{"formula": "O_i near the SiO2/Si-strained Si0.5Ge0.5(001) interface", "case": "0.8 Å into the Si0.5Ge0.5 from interface 2, 2 Si neighbours at charge 0, 2 Si at charge -2", "xc": "HSE06 hybrid DFT", "remark": "one site in one model; one charge is only metastable; the defect moves or rebonds away from this site; not converged with the cell's size; its depth differs with its charge; this method missed its lab check; includes rebonding", "vertical transition level relative to the valence band maximum of Si0.5Ge0.5, q = -1 → 0 [eV]": 0.05, "Franck-Condon shift in the final state of the -1 → 0 charge transition [eV]": 3.02, "1D configuration coordinate offset ΔQ, charge states 0/-1 [amu^½ Å]": 13.6}